Simulation summary

Calculations on Li4SSe in R-3m, No. 166 with GGA-PBEsol yield a bulk modulus of 38 GPa. Calculations on SbNS2F6 in C2/m, No. 12 (at 1 GPa) with r2SCAN+rVV10 yield a calculated smallest direct gap of 2.679 eV.